Simulation summary

Formula	Symmetry	System	Theory	Calculated bandgap energy [eV]
Ag2SiS2Te	Imm2	-	TASK	1.6
Ag2GeTe2S	Cmc21	pressure: 1 GPa	mBJ	0.5
ZnIn6SiN8	P-42m	-	HSE06	0.9
barium metagermanate	R-3	(11-20) in-plane biaxial strain of -0.5%	HISS	6.0